crystal; space group; functional; theoretical largest eigenvalue gap in the neighborhood of the Fermi level [eV]; theoretical gap between the highest occupied and lowest unoccupied levels [eV]
Ga2SSe2; I41md; DD-r2SCANH; 3.428; 3.428
monoclinic MgZn3S3Te; Pm, No. 6; DD-r2SCANH; 2.724; 2.724